| Compound | Symmetry | Method | Remark | Result |
|---|---|---|---|---|
| NiPbNa₂O₄ | P2/m | HSE06 | - | computed least direct gap 2.25 eV; computed band gap with spin-orbit coupling 2.24 eV |
| C19H14F3OP | P-1 | r2SCAN+rVV10 | - | nearest neighbours (C–H) 1.08 Å; nearest neighbours (C–F) 1.34 Å; nearest neighbours (C–C) 1.39 Å; nearest neighbours (P–O) 1.49 Å |
| BaGeSi | P2₁3 | r²SCAN | - | shear modulus 33.2 GPa; Young's modulus 81.8 GPa; Poisson ratio 0.23; density 4.94 g/cm³; hydrostatic bulk modulus 51.3 GPa; universal anisotropy index 0.35 |
| CrCu₂Ba₂F₁₂ | P-1 | r2SCAN+U | - | bulk modulus 67 GPa |
| CaAl₄Si₂O₁₂H₂ | Cc | r²SCAN | - | elastic constant (C11) 230 GPa; elastic constant (C12) 86.5 GPa; elastic constant (C13) 56.6 GPa; elastic constant (C22) 224 GPa; elastic constant (C23) 51.8 GPa; elastic constant (C33) 176 GPa |
| Ti4AgAu | P4/mmm | r²SCAN | - | wavelength (dip in reflectance) 570 nm; reflectance (dip in reflectance) 58 % |
| V₂CSb | R-3m | r²SCAN | - | elastic constant (C11) 260 GPa; elastic constant (C12) 113 GPa; elastic constant (C13) 77.9 GPa; elastic constant (C33) 274 GPa; elastic constant (C44) 79.7 GPa; elastic constant (C14) 4.4 GPa |
| Fe₇Zr₂ | C2/m | r²SCAN | - | mean Bader charge (Zr) 1.45 e; mean Bader charge (Fe) -0.42 e |
| HfIn₂CaO₆ | R3 | r²SCAN | - | hole mass (in the ab plane) 5.3 m_e; hole mass (along c) 5.9 m_e |
| Co₄Ti₃Sc | P4/mmm | r²SCAN | - | nearest neighbours (Ti–Co) 2.58 Å; nearest neighbours (Sc–Co) 2.66 Å |
| NpK₄S₅ | I4/m | r2SCAN+rVV10 | - | electron density of states mass 6.6 m_e; effective density of conduction states at 300 K 4.3e+20 per cm³; distance to the next conduction band of its spin 0.25 eV; hole mass 11 m_e; hole density of states mass 6.8 m_e; effective density of valence states at 300 K 4.4e+20 per cm³ |
| ZnNiLa | Pnma | r²SCAN | - | mean Bader charge (La) 1.23 e; mean Bader charge (Ni) -0.91 e; mean Bader charge (Zn) -0.32 e |
| Y3Se2 | R-3m | r2SCAN+rVV10 | - | magnetisation 0.093 T; spin polarisation at Fermi level -37 % |
| La₄BaSe₅ | C2/m | r2SCAN+rVV10 | metallic, and in good metals electrons carry most of the heat | bulk over shear modulus 1.96; longitudinal sound speed 4.28 km/s; transverse sound speed 2.36 km/s; mean sound speed 2.63 km/s; Debye temperature 254 K; minimum lattice thermal conductivity 0.53 W/(m K) |
| Mn₄NbMg | F-43m | r²SCAN | - | interband ε2 (0.5 eV) 67; interband ε2 (0.75 eV) 61; interband ε2 (1 eV) 60; interband ε2 (1.25 eV) 43; interband ε2 (1.5 eV) 39; interband ε2 (2 eV) 29 |
| HfTi4Bi | C2/m | r²SCAN | - | elastic constant (C44) 84.8 GPa; elastic constant (C55) 53.4 GPa; elastic constant (C66) 80.7 GPa; elastic constant (C15) -4.7 GPa; elastic constant (C25) -2.8 GPa; elastic constant (C35) 7.5 GPa |
| Sn₃Co₂La₃ | C2/m | r²SCAN | - | formation energy -0.53 eV per atom |
| Ca2AgAl6 | C2/m | r²SCAN | - | wavelength (dip in reflectance) 740 nm; reflectance (dip in reflectance) 63 % |
| MgO | Pm-3m | r²SCAN | - | nearest neighbours (Mg–O) 2.27 Å |
| Hg·NH3 | Aem2 | r2SCAN+rVV10 | - | formation energy -0.25 eV per atom |
| Ga₂CuNiLa | P4/nmm | r²SCAN | - | permittivity at 633 nm (ε1) -6.6; permittivity at 633 nm (ε2) 13 |
| EuRbCs₂Cl₆ | R-3m | r2SCAN+rVV10 | - | mean electron effective mass 22.00 electron masses |
| SrAgNiF6 | P21/c | r2SCAN+U | - | elastic constant (C46) 8.4 GPa |
| Cu₂BaAs₂ | P4/nmm | r²SCAN | - | interband ε2 (3 eV) 14; interband ε2 (5 eV) 8.1 |